Calculated properties

titanium monoaluminide (TiAl) (P4/mmm, #123), N diffusing interstitially, at the top of the highest barrier on the 3D diffusion pathway, 2 Al and 2 Ti neighboring N by r2SCAN (remark: run without spin, though r2SCAN would give the crystal moments; rough, from a coarse k-mesh) → relaxation volume 11.5 Å3
RhTaSi (Pnma, #62), structure optimized with r2SCAN, axes chosen so that c > a > b by r²SCAN + Boltzmann transport with a constant relaxation time (remark: this method missed its lab check on Hall coefficients for a constant mean free path; the mean Hall coefficient's sign depends on the scattering that is assumed) → ordinary RH at 295 K (H ∥ a, low-field limit, negative if electron-like) -5.95 ×10⁻¹⁰ m³/C, ordinary Hall coefficient R0 at 295 K in a weak field parallel to b (negative for electron-like carriers) 2.41 ×10⁻¹⁰ m³/C, low-field ordinary Hall coeff. (295 K, B ∥ c, n-type negative) -24.9 ×10⁻¹⁰ m³/C, direction-averaged ordinary low-field Hall coefficient RH at 295 K (negative for electrons) -9.47 ×10⁻¹⁰ m³/C
dissociation of CoCl(CO) into Co(CO) and Cl in the gas phase by r²SCAN-D4//ωB97X-D3(BJ) (remark: not checked against measurements) → bond dissociation energy at 0 K 4.69 eV
bare Ir(111), F atom (bonded to C; one of 2 alike) of intact adsorbed CF2, coverage 0.98 per nm² by r²SCAN ΔSCF on r²SCAN+rVV10 geometries (remark: not checked against measurements) → chemical shift of the fluorine 1s binding energy relative to fluorine bonded to carbon in CF2 vapour, corrected by adding the work function of the adsorbate-free surface -4.61 eV, initial-state term of ΔEB(F 1s) relative to F attached to C in CF2 gas, after adding the work function Φ of the adsorbate-free surface -1.00 eV, final-state component ΔE_final of the F 1s shift from F bonded to C in CF2 gas, after addition of the work function of the surface without adsorbate -3.61 eV
dinickel silicide (Ni2Si) (Pnma, #62), Ni randomly substituted for Si, mean over directions with stationary atoms, defect-to-lattice-site ratio 6.2:100, or 19% of the silicon positions by r²SCAN + Kubo-Greenwood on PBEsol geometries (remark: not checked against measurements) → ρ0 80.3 μΩ·cm, ratio of residual resistivity ρ0 to defect content 13 μΩ cm per % of sites
Cu substituting for one Ru atom at a depth of 0.7 Å in Ru(10-10) by RPBE on rescaled rev-vdW-DF2 geometries (remark: the same calculation in rev-vdW-DF2 missed its lab check on pure metals) → ΔE_sub (Cu from Cu(s), Ru to Ru(s)) 0.22 eV, segregation energy E_seg with respect to the same type of site at a depth of 4.6 Å (negative if this site is favoured) -0.58 eV
an isolated pair of neutral Ca and Zn atoms, lowest electronic state found, classical scattering by the repulsive part of the potential, by centre-of-mass energy by scalar-relativistic r²SCAN (remark: not checked against measurements) → momentum-transfer cross section at 100 eV 3.45 Å², momentum-transfer cross section at 300 eV 2.00 Å², momentum-transfer cross section at 1000 eV 1.03 Å², momentum-transfer cross section at 3000 eV 0.519 Å²
wurtzite AlN with 8.33% Mg and 8.33% Zr on the cation sublattice, (0001) film, 0% biaxial strain, one Al40Mg4Zr4N48 SQS, single-domain by r²SCAN+rVV10 → e33 (clamped-ion) -0.45 C m⁻², e33^int 2.37 C m⁻², C33 at fixed internal atomic coordinates 428 GPa
reaction Mo(Cp)* → Mo* + (Cp)* on Si-terminated tetragonal MoSi2(112) by harmonic transition-state theory on r²SCAN+rVV10//rev-vdW-DF2 (remark: the same calculation in rev-vdW-DF2 missed its lab check on barriers; a much lower path may exist) → 200 °C forward rate constant, log10(k/s⁻¹) -20.1, 300 °C forward rate constant, log10(k/s⁻¹) -14.2, 400 °C forward rate constant, log10(k/s⁻¹) -10.1
amorphous In-Ga-Zn oxide (In:Ga:Zn = 1:2:1), O atom (bonded to 2 Ga and 1 Zn; 2.84 Å from the defect) at an O vacancy holding two H (charge +2; as one H on metal and a hydroxyl; the missing O was bonded to 1 In, 2 Ga and 1 Zn; nearest metals Zn at 1.8 Å, In at 2.0 Å, Ga at 2.4 Å, Ga at 2.8 Å and Ga at 3.2 Å) by LAK on r²SCAN geometries (remark: such values missed their lab check; a learned potential made the glass; includes a lasting rearrangement of the glass) → ¹⁷O quadrupole coupling C_Q (eQV_zz/h) 5.42 MHz
I–Hg pair (neutral atoms, isolated), lowest electronic state found, relative to the separated-atom limit by scalar-relativistic r²SCAN (remark: not checked against measurements) → pair interaction energy at an interatomic distance of 2.6 Å -0.724 eV
pristine TiN(100), surface N atom (bonded to 5 Ti, and to Hf of the adsorbate; level with the adsorbate-free surface's top heavy atom) beside intact adsorbed HfF4, adsorbate coverage of 0.86 per nm² by r²SCAN+rVV10 → shortest N-Ti bond distance 2.13 Å, distance from N to its farthest bonded Ti neighbor 2.25 Å, N–Hf bond length to the adsorbate 1.96 Å
the gas-phase dissociative electron attachment e⁻ + IF7 → IF6⁻ + F by ωB97M-V//ωB97X-D3(BJ) (remark: not checked against measurements; unsure, as CCSD(T) disagrees) → 0 K thermochemical threshold energy -3.69 eV
Cu(111) (clean surface), reaction OctSH → SH* + C8H17* (OctSH = 1-octanethiol), 1.48 nm² periodic slab model by r²SCAN+rVV10 (remark: not checked against measurements) → reaction energy from the separated reactants to the adsorbed products -1.76 eV
melt-quenched amorphous InGaZnO4 (quench rate 3 K/ps), O atom (of those within 4 Å) whose 1s level changes most at an O vacancy (charge +2) by r²SCAN with half a core hole (remark: such values missed their lab check; a learned potential made the glass; some sites aren't minima in HSE06; some sites include a lasting rearrangement of the glass) → spectral centre of mass of the O K-edge absorption (528 to 548 eV, 1 eV smearing, calibrated using the measured peak of ZnO, maximum among 16 sites) 539.42 eV, 1σ width of the distribution of O K-edge spectral centroids over 16 absorbing sites 0.37 eV, O K-edge onset shift relative to the same atom without the defect, averaged over 16 sites -0.05 eV, displacement of the oxygen K-edge absorption threshold energy from the same atom's defect-free value, minimum over 16 sites -1.15 eV, shift of the O K-edge absorption threshold with respect to the same atom in the absence of the defect, maximum across 16 sites 1.28 eV, SD (1σ) of the shift in O K-edge XANES onset energy over 16 sites 0.57 eV
IrAl(110), Al/Ir-terminated: CCHCHC* → 2 CHC* by rev-vdW-DF2 (remark: not checked against measurements) → reaction energy with each species adsorbed separately 0.66 eV